Computed values

[r²SCAN molecular dynamics] cubic BN (F4̄3m), recoiling N atom, 32.6 eV transferred to an atom coordinated to 4 B, single event, 184 atoms per cell, 0 K, initial momentum along [0.75 0.4 1], 54° off the direction to a bonded atom, N lying 2.4 Å downrange at a lateral offset of 0.9 Å: time of the highest potential energy = 31.6 fs, distance of the struck atom from its site (at the highest potential energy) = 2.77 Å, closest B-B approach in the cell = 2.10 Å, closest B-N approach in the cell = 1.17 Å, closest N-N approach in the cell = 1.23 Å